Relaxed structures from a DFT study of interstitial H near the interface of Al2O3 on Si(001)

They can include metastable forms and reference structures, such as a clean host or a free molecule. Learned potentials proposed many of the starting structures, and made any amorphous part.

A periodic cell (Al54H5O93Si104, net moment 1 μB), relaxed in r2SCAN:
256
Lattice="10.8885 0 0 0 10.8885 0 0.0498 0.3116 31.9149" pbc="T T T"
O 1.446 4.239 0.041
O 4.033 7.094 0.11
Si 8.367 2.579 0.549
Si 0.233 5.293 0.528
Si 5.103 5.921 0.533
Si 6.001 10.429 0.494
Si 7.733 8.762 0.641
Si 10.694 0.44 0.681
Si 2.559 3.187 0.698
Si 3.039 8.255 0.717
Si 6.862 1.338 1.84
Si 1.379 6.962 1.806
Si 6.801 6.973 1.843
Si 9.561 4.165 1.878
Si 9.491 9.697 1.883
Si 1.428 1.549 1.962
Si 4.102 4.341 1.983
Si 4.308 9.68 2.003
Si 2.839 0.157 3.239
Si 5.513 2.841 3.152
Si 8.202 5.591 3.167
Si 0.032 8.315 3.174
Si 8.203 0.138 3.348
Si 10.893 2.857 3.326
Si 2.705 5.662 3.311
Si 5.539 8.27 3.377
Si 6.853 4.218 4.548
Si 4.155 1.542 4.602
Si 1.381 4.252 4.645
Si 9.556 6.961 4.565
Si 1.413 9.674 4.556
Si 9.561 1.501 4.686
Si 4.101 6.961 4.676
Si 6.879 9.646 4.709
Si 0.064 0.124 5.97
Si 5.489 0.163 5.994
Si 2.771 2.882 5.969
Si 8.191 2.892 5.985
Si 0.021 5.617 5.977
Si 5.488 5.563 5.953
Si 2.745 8.339 5.987
Si 8.245 8.288 6.016
Si 1.41 1.504 7.325
Si 4.132 4.231 7.335
Si 9.559 4.249 7.343
Si 6.845 6.926 7.335
Si 1.396 6.97 7.35
Si 4.11 9.689 7.347
Si 6.849 1.523 7.362
Si 9.602 9.667 7.356
Si 2.748 0.15 8.705
Si 8.23 0.148 8.706
Si 0.036 2.863 8.685
Si 5.479 2.887 8.709
Si 2.776 5.598 8.693
Si 8.207 5.596 8.713
Si 0.053 8.324 8.728
Si 5.485 8.31 8.686
Si 4.11 1.514 10.038
Si 1.401 4.228 10.037
Si 9.58 1.509 10.091
Si 6.857 4.236 10.072
Si 4.139 6.952 10.072
Si 9.562 6.975 10.066
Si 1.394 9.69 10.097
Si 6.855 9.668 10.054
Si 5.487 0.172 11.374
Si 2.744 2.85 11.398
Si 8.191 2.863 11.44
Si 0.034 5.591 11.384
Si 5.542 5.619 11.443
Si 2.764 8.314 11.42
Si 8.211 8.325 11.45
Si 0.033 0.147 11.492
Si 4.168 4.185 12.693
Si 4.15 9.702 12.724
Si 1.411 1.525 12.836
Si 6.824 1.486 12.8
Si 9.551 4.262 12.758
Si 1.378 6.943 12.751
Si 6.903 6.97 12.866
Si 9.521 9.686 12.867
Si 2.836 5.564 13.974
Si 5.49 2.88 14.146
Si 10.873 2.921 14.124
Si 5.526 8.43 14.116
Si 2.832 11.021 14.137
Si 8.28 5.577 14.244
Si 10.894 8.266 14.16
Si 8.118 0.166 14.255
Si 1.464 4.279 15.346
Si 4.145 6.984 15.271
Si 1.404 9.661 15.426
Si 9.472 1.62 15.547
Si 4.185 1.497 15.557
Si 6.837 4.202 15.553
Si 9.599 6.959 15.693
Si 6.774 9.686 15.723
H 1.321 1.445 16.025
Si 2.323 2.458 16.526
Si 5.682 5.907 16.648
Si 2.664 8.129 16.642
Si 10.668 10.835 16.588
Si 0.508 5.827 16.772
Si 7.973 8.105 17.038
Si 5.614 0.423 17.107
Si 7.956 2.723 17.055
O 1.572 7.016 17.222
O 6.846 6.907 17.29
O 6.975 1.378 17.536
H 4.886 5.367 17.768
O 3.607 8.714 17.803
H 0.13 0.465 17.927
O 2.121 2.325 18.16
O 0.407 5.023 18.197
O 8.492 8.729 18.431
O 8.302 3.345 18.483
O 5.196 0.362 18.74
Al 1.04 3.617 19.234
Al 1.612 0.837 19.255
O 1.519 10.008 19.27
Al 7.025 0.881 19.427
Al 3.742 8.262 19.462
O 8.786 0.604 19.616
O 2.5 4.64 19.566
O 5.447 7.622 19.595
O 0.36 2.041 19.709
Al 1.169 6.042 19.739
O 5.417 4.7 19.821
O 7.927 5.614 19.86
Al 6.263 6.156 20.025
O 2.264 7.458 20.011
Al 8.648 9.628 19.954
O 10.7 7.204 20.085
Al 7.642 3.776 20.151
O 6.584 2.298 20.319
O 6.911 10.165 20.344
Al 0.87 8.773 20.355
Al 4.436 11.085 20.422
O 2.895 1.055 20.48
Al 9.838 1.593 20.641
Al 3.902 4.419 20.563
O 0.284 4.678 20.571
Al 9.131 6.631 20.702
O 4.286 9.39 20.716
O 10.186 9.626 20.806
Al 6.032 8.699 20.986
O 8.093 8.107 21.1
O 9.08 3.13 21.166
O 4.134 3.031 21.624
O 6.112 6.624 21.778
O 5.227 0.728 21.927
Al 2.807 1.903 22.041
O 3.41 5.492 21.989
O 10.611 0.924 22.06
Al 5.852 2.498 22.067
O 6.936 4.056 22.053
Al 10.446 4.431 22.143
O 1.392 9.205 22.111
O 9.093 5.688 22.232
O 1.523 3.115 22.372
Al 10.656 10.027 22.523
Al 4.657 6.458 22.743
O 6.227 9.131 22.751
O 7.373 1.665 22.904
Al 8.219 8.441 22.9
Al 6.677 10.926 22.909
Al 8.332 3.115 22.976
Al 2.182 4.64 22.971
O 0.729 5.601 23.054
Al 7.231 5.573 23.098
O 10.009 8.298 23.182
O 2.182 0.893 23.325
O 3.992 7.953 23.265
O 8.364 10.214 23.258
Al 2.439 8.76 23.41
Al 0.435 1.81 23.512
O 10.076 3.17 23.451
Al 10.915 6.985 23.95
O 5.301 2.727 23.966
O 5.494 5.564 23.978
O 7.665 7.142 23.963
O 7.956 4.344 24.311
Al 4.992 9.173 24.279
O 10.771 10.804 24.254
O 3.001 4.125 24.423
O 5.746 10.824 24.504
O 1.476 7.835 24.577
Al 4.762 4.201 24.706
O 3.213 9.758 24.716
Al 9.15 10.48 24.843
Al 2.153 0.438 25.081
Al 5.084 1.419 25.089
O 1.047 2.055 25.294
O 10.259 6.153 25.358
Al 8.877 5.057 25.594
O 5.719 8.284 25.649
O 3.454 1.571 25.696
Al 7.408 7.674 25.652
O 8.563 9.043 25.704
Al 2.325 3.157 25.851
O 8.571 0.609 26.188
Al 2.009 8.435 26.201
O 7.727 6.092 26.448
O 1.451 10.218 26.438
O 4.502 4.341 26.484
O 1.857 4.909 26.548
O 5.884 2.015 26.563
O 9.879 4.219 26.812
O 3.478 7.434 26.759
Al 0.289 5.741 26.914
Al 3.399 5.7 27.061
Al 7.364 1.369 27.177
O 0.808 7.517 27.184
Al 5.193 8.107 27.419
Al 8.237 9.749 27.367
O 2.741 2.889 27.733
Al 4.735 2.862 27.678
O 7.259 8.285 27.682
Al 0.419 10.858 27.742
Al 9.681 2.974 27.995
O 9.947 9.72 27.961
O 7.969 2.646 28.177
Al 7.622 6.585 28.174
O 7.06 10.885 28.216
O 10.625 1.517 28.334
O 5.662 6.54 28.265
O 4.688 9.424 28.38
O 9.444 6.884 28.531
Al 10.652 8.128 28.486
O 0.523 5.223 28.682
O 4.438 1.351 28.774
O 3.324 5.276 28.844
Al 2.709 1.539 28.949
Al 1.914 4.191 28.87
O 1.805 10.937 28.935
O 5.608 3.774 28.957
Al 5.46 10.751 29.12
O 7.966 5.221 29.297
Al 5.008 5.398 29.418
Al 7.29 3.633 29.531
Al 9.819 5.406 29.619
O 9.911 3.511 29.684
O 1.653 2.691 29.894
O 0.574 8.576 29.89
Al 10.857 2.073 30.181
Al 1.407 9.94 30.378
O 5.707 10.915 30.84
O 0.397 0.428 31.033
O 5.527 5.555 31.037
O 7.537 3.158 31.155
O 10.294 6.013 31.169
H 8.201 8.695 31.171
H 3.425 2.872 31.535
O 2.628 9.621 31.504
O 9.788 1.986 31.886

A periodic cell (Al54H5O93Si104, charge +1), relaxed in HSE06:
256
Lattice="10.8885 0 0 0 10.8885 0 0.0498 0.3116 31.9149" pbc="T T T"
O 1.409 4.2 0.063
O 3.987 7.046 0.124
Si 0.207 5.265 0.542
Si 5.081 5.899 0.547
Si 5.975 10.39 0.504
Si 8.346 2.555 0.553
Si 10.661 0.421 0.675
Si 2.518 3.146 0.721
Si 3.001 8.21 0.727
Si 7.695 8.719 0.658
Si 6.839 1.297 1.836
Si 1.35 6.917 1.825
Si 9.53 4.129 1.884
Si 6.763 6.938 1.865
Si 9.461 9.66 1.875
Si 1.386 1.508 1.978
Si 4.078 4.299 1.979
Si 4.276 9.633 2.002
Si 5.476 2.784 3.145
Si 2.796 0.098 3.234
Si 8.158 5.537 3.169
Si 10.877 8.266 3.172
Si 8.169 0.086 3.341
Si 10.847 2.807 3.331
Si 2.674 5.604 3.312
Si 5.494 8.222 3.384
Si 6.813 4.152 4.542
Si 4.115 1.478 4.588
Si 1.346 4.189 4.639
Si 9.515 6.9 4.555
Si 1.375 9.611 4.551
Si 9.522 1.441 4.685
Si 4.064 6.898 4.678
Si 6.844 9.588 4.7
Si 5.445 5.489 5.944
Si 5.442 0.091 5.973
Si 2.725 2.804 5.954
Si 8.141 2.82 5.978
Si 10.863 5.546 5.959
Si 8.198 8.214 6.002
Si 2.697 8.265 5.979
Si 0.025 10.944 5.96
Si 1.374 1.424 7.319
Si 6.797 1.439 7.342
Si 4.087 4.145 7.312
Si 9.518 4.171 7.324
Si 6.804 6.846 7.322
Si 1.347 6.885 7.332
Si 4.072 9.609 7.326
Si 9.561 9.586 7.33
Si 5.419 2.788 8.684
Si 10.873 2.777 8.665
Si 2.722 5.498 8.661
Si 8.161 5.503 8.694
Si 5.436 8.223 8.665
Si 10.888 8.234 8.701
Si 2.712 10.943 8.689
Si 8.178 10.942 8.667
Si 4.071 1.409 10.032
Si 9.519 1.406 10.049
Si 1.356 4.13 10.016
Si 6.805 4.123 10.031
Si 4.084 6.846 10.027
Si 9.511 6.885 10.045
Si 6.817 9.574 10.025
Si 1.35 9.585 10.061
Si 2.673 2.724 11.377
Si 8.123 2.74 11.401
Si 5.478 5.499 11.379
Si 10.879 5.504 11.352
Si 2.711 8.195 11.378
Si 8.151 8.22 11.43
Si 10.857 10.921 11.431
Si 5.476 10.964 11.362
Si 4.125 4.055 12.631
Si 4.122 9.571 12.646
Si 9.493 4.149 12.671
Si 1.33 6.841 12.742
Si 1.315 1.384 12.8
Si 6.804 1.374 12.829
Si 6.824 6.834 12.805
Si 9.48 9.586 12.828
Si 2.774 5.401 13.915
Si 2.761 10.843 14.03
Si 5.391 2.749 14.121
Si 10.744 2.792 14.069
Si 8.209 5.432 14.149
Si 10.834 8.177 14.145
Si 5.443 8.268 14.062
Si 8.134 10.922 14.277
Si 4.048 6.819 15.23
Si 1.404 4.077 15.258
Si 1.375 9.541 15.415
Si 4.043 1.32 15.451
Si 6.768 4.109 15.487
Si 9.435 1.543 15.628
Si 9.519 6.798 15.593
Si 6.734 9.507 15.623
Si 0.468 0.521 16.487
Si 2.176 2.246 16.503
Si 5.622 5.793 16.603
Si 2.588 7.931 16.647
Si 0.394 5.615 16.658
Si 5.516 0.201 16.921
Si 7.687 2.568 17.048
Si 7.924 7.94 16.965
O 6.742 1.242 17.253
O 1.44 6.818 17.35
O 6.755 6.796 17.346
H 4.836 5.159 17.674
O 3.618 8.382 17.758
H 0.277 11.04 17.918
O 2.338 2.554 18.142
O 0.246 4.852 18.111
O 8.617 8.593 18.29
O 4.898 10.784 18.408
O 7.684 3.025 18.647
H 9.059 10.766 18.749
Al 4.101 9.306 19.125
Al 2.101 1.098 19.246
Al 1.018 3.653 19.233
Al 1.17 6.366 19.239
O 8.975 0.625 19.344
O 2.261 10.246 19.274
O 0.579 1.953 19.628
O 5.674 8.133 19.589
O 2.262 4.887 19.682
O 7.736 5.488 19.734
O 5.264 5.066 19.814
O 10.282 6.821 19.757
Al 9.378 8.374 19.864
Al 7.517 1.478 19.969
Al 6.714 3.967 20.008
Al 6.295 6.553 19.964
O 2.024 7.645 19.974
O 5.949 2.313 20.309
Al 9.374 5.432 20.37
Al 1.453 9.177 20.428
Al 10.092 1.429 20.547
O 3.221 1.486 20.498
O 10.713 4.274 20.484
O 10.58 9.471 20.535
Al 3.745 4.774 20.64
Al 4.881 0.731 20.657
O 4.484 9.87 20.775
O 6.744 10.957 20.871
O 8.696 2.417 20.985
O 8.033 8.449 21.028
Al 6.216 9.179 20.952
O 6.232 6.664 21.75
O 4.089 3.522 21.875
O 6.848 4.09 21.92
O 10.782 0.772 21.966
O 3.403 5.897 22.007
O 9.117 5.215 22.113
Al 3.021 2.059 22.179
O 1.587 9.421 22.198
O 1.601 3.387 22.274
Al 10.816 4.295 22.284
O 4.809 1.166 22.413
Al 5.701 2.757 22.441
Al 10.743 9.957 22.5
Al 8.379 3.19 22.729
Al 4.79 6.683 22.733
Al 8.226 8.543 22.822
O 6.305 9.271 22.788
Al 6.784 11.07 22.919
O 7.253 1.853 23.012
Al 2.37 4.82 22.985
Al 7.276 5.605 23.024
O 0.807 5.687 23.038
O 10.073 8.317 23.053
O 8.46 10.319 23.226
O 10.106 2.976 23.262
O 4.114 8.137 23.322
O 2.152 1.093 23.374
Al 2.572 8.895 23.503
Al 0.407 1.637 23.582
O 7.788 7.175 23.867
O 5.549 5.698 23.957
Al 0.104 7.063 23.954
O 5.378 2.992 24.204
O 8.027 4.373 24.195
O 10.777 10.831 24.244
Al 5.096 9.339 24.321
O 3.038 4.282 24.486
O 1.529 7.959 24.585
O 5.894 10.947 24.578
O 3.322 9.944 24.735
Al 4.78 4.452 24.848
Al 9.155 10.528 24.848
Al 2.251 0.549 25.137
Al 5.16 1.538 25.127
O 10.297 6.183 25.315
O 1.058 2.096 25.358
Al 8.894 5.082 25.525
Al 7.455 7.696 25.58
O 5.78 8.334 25.629
O 3.509 1.708 25.697
O 8.598 9.065 25.656
Al 2.335 3.242 25.878
O 8.573 0.614 26.21
Al 2.02 8.482 26.263
O 7.739 6.114 26.379
O 1.496 10.272 26.442
O 5.901 2.064 26.645
O 4.507 4.474 26.588
O 1.85 4.961 26.584
O 9.875 4.254 26.778
O 3.496 7.495 26.771
Al 0.261 5.766 26.938
Al 3.359 5.78 27.148
Al 7.381 1.392 27.218
O 0.818 7.54 27.181
Al 8.251 9.783 27.338
Al 5.26 8.146 27.41
O 7.304 8.3 27.649
Al 4.738 2.907 27.729
Al 0.438 10.895 27.749
O 2.77 2.943 27.77
O 9.967 9.744 27.913
Al 9.701 3.019 27.993
Al 7.643 6.593 28.126
O 7.995 2.68 28.189
O 7.086 10.898 28.235
O 10.632 1.548 28.331
O 5.693 6.579 28.267
O 4.727 9.461 28.347
O 9.482 6.866 28.458
Al 10.641 8.157 28.465
O 0.525 5.227 28.69
O 4.44 1.379 28.807
Al 1.925 4.219 28.922
O 3.317 5.337 28.911
O 1.813 10.964 28.947
Al 2.714 1.569 28.975
O 5.622 3.815 28.987
Al 5.474 10.774 29.131
O 7.985 5.252 29.275
Al 5.031 5.443 29.432
Al 7.309 3.667 29.543
Al 9.827 5.421 29.625
O 9.914 3.531 29.688
O 1.644 2.706 29.904
O 0.548 8.614 29.863
Al 10.847 2.084 30.187
Al 1.397 9.953 30.383
O 5.695 10.892 30.851
O 0.386 0.436 31.03
O 5.551 5.58 31.047
O 7.535 3.176 31.16
O 10.292 6.016 31.176
H 8.155 8.638 31.192
O 2.585 9.576 31.519
H 3.373 2.815 31.562
O 9.762 1.969 31.878

A periodic cell (Al54H5O93Si104, charge +1), relaxed in HSE06:
256
Lattice="10.8885 0 0 0 10.8885 0 0.0498 0.3116 31.9149" pbc="T T T"
O 1.412 4.208 0.069
O 3.989 7.062 0.126
Si 0.208 5.271 0.54
Si 5.075 5.906 0.541
Si 5.974 10.407 0.503
Si 8.348 2.561 0.554
Si 10.665 0.431 0.681
Si 2.522 3.158 0.727
Si 3 8.226 0.723
Si 7.696 8.739 0.662
Si 6.837 1.315 1.84
Si 1.347 6.934 1.822
Si 9.528 4.146 1.884
Si 6.761 6.954 1.86
Si 9.46 9.679 1.884
Si 1.387 1.526 1.985
Si 4.076 4.317 1.987
Si 4.272 9.654 2.001
Si 2.8 0.122 3.241
Si 5.478 2.808 3.151
Si 8.16 5.562 3.169
Si 10.88 8.288 3.175
Si 8.168 0.111 3.347
Si 10.849 2.832 3.334
Si 2.673 5.63 3.316
Si 5.494 8.245 3.381
Si 6.814 4.183 4.546
Si 4.116 1.507 4.597
Si 1.344 4.219 4.645
Si 9.515 6.928 4.561
Si 1.375 9.64 4.555
Si 9.52 1.472 4.688
Si 4.062 6.929 4.679
Si 6.841 9.616 4.704
Si 5.447 5.524 5.946
Si 0.025 0.091 5.962
Si 5.446 0.125 5.984
Si 2.727 2.841 5.962
Si 8.144 2.855 5.981
Si 10.865 5.581 5.968
Si 8.2 8.249 6.008
Si 2.699 8.3 5.984
Si 1.37 1.463 7.324
Si 4.088 4.188 7.319
Si 9.515 4.209 7.331
Si 1.348 6.927 7.341
Si 6.801 6.884 7.327
Si 4.069 9.647 7.336
Si 9.56 9.63 7.335
Si 6.802 1.481 7.351
Si 2.709 0.099 8.697
Si 8.184 0.1 8.68
Si 5.425 2.838 8.69
Si 10.872 2.82 8.672
Si 2.728 5.547 8.672
Si 8.16 5.548 8.701
Si 5.437 8.263 8.674
Si 10.891 8.284 8.706
Si 4.071 1.46 10.03
Si 1.354 4.181 10.018
Si 6.801 4.18 10.047
Si 9.51 6.939 10.042
Si 6.814 9.621 10.03
Si 9.525 1.456 10.069
Si 4.087 6.897 10.05
Si 1.349 9.634 10.078
Si 10.882 5.568 11.347
Si 5.465 0.121 11.361
Si 2.682 2.784 11.374
Si 8.121 2.796 11.413
Si 5.482 5.556 11.413
Si 2.714 8.252 11.401
Si 8.151 8.273 11.431
Si 10.87 10.98 11.457
Si 4.108 4.113 12.654
Si 9.492 4.227 12.664
Si 4.118 9.637 12.676
Si 6.782 1.425 12.821
Si 1.35 1.452 12.815
Si 1.331 6.893 12.754
Si 6.83 6.91 12.834
Si 9.475 9.636 12.831
Si 10.78 2.886 14.034
Si 2.772 5.467 13.953
Si 5.374 2.792 14.131
Si 10.838 8.236 14.148
Si 5.442 8.347 14.099
Si 2.788 10.919 14.091
Si 8.213 5.496 14.163
Si 8.115 10.984 14.256
Si 1.403 4.143 15.305
Si 4.059 6.883 15.265
Si 1.364 9.61 15.429
Si 9.453 1.617 15.515
Si 6.755 4.143 15.461
Si 4.048 1.41 15.561
Si 9.537 6.867 15.605
Si 6.726 9.607 15.665
Si 0.41 0.581 16.468
Si 2.13 2.295 16.577
Si 5.629 5.819 16.622
Si 0.421 5.713 16.698
Si 2.6 8.035 16.662
Si 7.915 7.995 16.946
Si 5.576 0.334 17.046
Si 7.844 2.692 16.978
O 6.78 6.834 17.279
O 6.927 1.31 17.45
O 1.48 6.91 17.389
H 4.856 5.235 17.732
O 3.611 8.577 17.777
H 0.04 0.259 17.874
O 2.236 2.562 18.226
O 0.295 4.958 18.155
O 8.535 8.652 18.296
O 8.047 3.326 18.422
O 5.24 0.206 18.677
H 9.174 0.238 18.762
O 1.778 10.31 19.197
Al 1.829 1.115 19.306
Al 1.037 3.739 19.281
Al 1.193 6.346 19.299
Al 6.911 0.893 19.394
O 8.736 0.697 19.487
Al 3.82 8.381 19.465
O 2.399 4.92 19.617
O 0.387 2.108 19.669
O 5.503 7.732 19.683
O 5.41 4.832 19.817
O 10.363 6.979 19.765
O 7.902 5.488 19.85
Al 9.284 8.421 19.855
O 2.167 7.719 19.953
Al 7.338 3.714 20.087
Al 6.344 6.251 20.106
O 6.283 2.263 20.278
Al 1.295 9.233 20.438
O 3.077 1.264 20.511
Al 9.493 5.611 20.527
Al 4.618 0.306 20.572
Al 9.855 1.636 20.597
O 0.065 4.62 20.567
Al 3.879 4.622 20.58
O 10.427 9.484 20.623
O 4.232 9.488 20.757
O 6.53 10.624 20.752
O 8.853 2.999 20.992
O 7.954 8.292 21.025
Al 6.108 8.867 21
O 4.125 3.315 21.75
O 6.22 6.611 21.845
O 10.605 0.84 21.947
O 6.891 4.076 22.024
O 3.484 5.741 21.972
Al 2.972 1.991 22.138
O 4.888 0.954 22.241
Al 5.782 2.601 22.204
O 1.606 3.34 22.246
O 1.48 9.412 22.198
O 9.226 5.413 22.262
Al 10.812 4.334 22.35
Al 10.582 9.986 22.486
O 7.346 1.712 22.832
Al 8.368 3.166 22.814
Al 4.768 6.58 22.811
Al 8.212 8.428 22.823
O 6.213 9.151 22.792
Al 6.681 10.972 22.781
Al 2.393 4.753 22.962
Al 7.265 5.552 23.109
O 0.89 5.67 23.108
O 10.038 8.271 23.062
O 8.405 10.21 23.149
O 2.108 1.039 23.346
O 10.119 3.016 23.346
O 4.024 8.024 23.351
Al 2.507 8.869 23.482
Al 0.362 1.617 23.581
O 7.75 7.129 23.931
O 5.545 5.62 24.033
Al 0.077 7.03 23.956
O 5.398 2.835 24.052
O 10.673 10.838 24.213
O 8.023 4.314 24.269
Al 5.056 9.27 24.308
O 3.069 4.162 24.44
O 5.89 10.879 24.521
O 1.478 7.961 24.596
O 3.31 9.924 24.677
Al 4.816 4.274 24.792
Al 9.048 10.515 24.796
Al 2.252 0.517 25.117
Al 5.174 1.462 25.087
O 10.293 6.156 25.33
O 1.067 2.041 25.357
Al 8.896 5.065 25.565
Al 7.422 7.676 25.621
O 5.74 8.3 25.643
O 8.547 9.06 25.649
O 3.526 1.657 25.67
Al 2.345 3.192 25.857
O 8.54 0.607 26.182
Al 1.989 8.441 26.264
O 7.74 6.093 26.414
O 1.493 10.242 26.42
O 4.514 4.388 26.54
O 1.868 4.929 26.541
O 5.902 2.04 26.601
O 9.888 4.231 26.794
O 3.474 7.46 26.769
Al 0.286 5.732 26.922
Al 3.391 5.727 27.098
Al 7.371 1.377 27.208
O 0.797 7.511 27.195
Al 8.239 9.766 27.329
Al 5.224 8.119 27.416
O 7.289 8.282 27.649
O 2.757 2.904 27.743
Al 4.738 2.872 27.702
Al 0.429 10.877 27.722
O 9.957 9.728 27.899
Al 9.695 2.995 27.997
Al 7.634 6.58 28.149
O 7.989 2.657 28.187
O 7.074 10.883 28.226
O 10.627 1.526 28.328
O 5.677 6.551 28.261
O 4.714 9.432 28.367
O 9.455 6.869 28.507
Al 10.626 8.143 28.475
O 0.53 5.208 28.676
O 4.437 1.352 28.783
Al 1.926 4.191 28.894
O 3.324 5.293 28.867
O 1.8 10.944 28.931
Al 2.71 1.543 28.955
O 5.615 3.783 28.974
Al 5.469 10.753 29.129
O 7.976 5.225 29.282
Al 5.021 5.41 29.423
Al 7.301 3.642 29.539
Al 9.826 5.406 29.62
O 9.918 3.515 29.687
O 1.654 2.689 29.894
O 0.531 8.611 29.871
Al 10.856 2.072 30.181
Al 1.388 9.949 30.377
O 5.695 10.899 30.848
O 0.39 0.438 31.037
O 5.524 5.568 31.042
O 7.532 3.164 31.159
O 10.296 6.005 31.17
H 8.164 8.663 31.197
O 2.585 9.584 31.509
H 3.376 2.828 31.567
O 9.766 1.975 31.886
